Computed values

CoU₂S₅ [#15], absolute temperature 300 K | DFT (r2SCAN) | frequency at which the normalised accumulated lattice thermal conductivity reaches 50%: 38 cm-1 | frequency at which the normalised accumulated lattice thermal conductivity reaches 90%: 171 cm-1
ScIn(BO₃)₂ [#148] | DFT (r2SCAN) | minimum boron–oxygen bond distance d_min: 1.38 Å | minimum scandium–oxygen bond distance d_min: 2.12 Å | minimum indium–oxygen bond distance d_min: 2.18 Å
MnInCr4Se8 [F-43m] | DFT (r2SCAN) | minimum manganese–selenium bond distance d_min: 2.53 Å | minimum chromium–selenium bond distance d_min: 2.57 Å | minimum indium–selenium bond distance d_min: 2.61 Å
Sc₂VO₄(AsO₄) [#119] | DFT (r2SCAN) | hull distance: 1 meV per atom | cohesive energy of the solid: 6.00 eV/atom | density: 4.09 g cm⁻³
erbium vanadate (ErVO₄) [#88] | DFT (r2SCAN) | one-dimensional rms displacement of Er atoms at 0 K: 0.030 Å | one-dimensional rms displacement of V atoms at 0 K: 0.036 Å | one-dimensional rms displacement of O atoms at 0 K: 0.056 Å
Cs2Sn2O3 [Pnma], at 300 K | r2SCAN+rVV10 | cubic-to-harmonic force ratio in percent at classical thermal displacements: 21 | four-phonon percentage of the total scattering rate of heat-carrying phonons: 9 | coherence contribution to lattice thermal conductivity in percent: 13
Ba₂YGaTe₅ [#36] | r2SCAN+rVV10 and r2SCAN | maximum longitudinal piezoelectric stress coefficient: 0.14 C m⁻² | hydrostatic d coefficient magnitude: 3.7 pC/N | longitudinal piezoelectric g constant maximised over direction: 81.9 mV m/N | maximum thickness-mode electromechanical coupling coefficient k_t²: 0.3 % | maximum effective transverse piezoelectric coefficient e_31,f: 0.39 C m⁻² | (e_31,f²/ε)_max: 1.2 GPa
CaAlPO [#26] | DFT (r2SCAN) | spontaneous polarization: 45.5 μC/cm2 | upper bound on the polarization switching barrier: 172 meV per atom | polar double-well depth (upper bound): 172 meV per atom | upper bound on the ideal switching field: 53.5 MV/cm | energy of the nonpolar reference structure relative to the polar phase: 172 meV per atom